Computed values

| crystal | case | theory | remark | energy of the segregated solute minus that of the solute on a substitutional site in bulk WSi2 [eV] |
|---|---|---|---|---|
| Ni substitutional for W at the C11b WSi2 (211) twin boundary | segregation site: most compressed W, boundary area per solute atom = 0.85 nm² | r2SCAN meta-GGA | not checked against measurements | -0.66 |
| Ti substituting for W at the coincidence interface of tetragonal WSi2(110) with Si-terminated 3C-SiC(111) | substituting on the most open W site, one solute atom per 0.71 nm², matched at 4:9 surface cells, rotated by 0.2°, SiC strained by -1.7% and -2.5% | r2SCAN meta-GGA | not checked against measurements; an idealized interface, with no sites tried inside the SiC | -0.38 |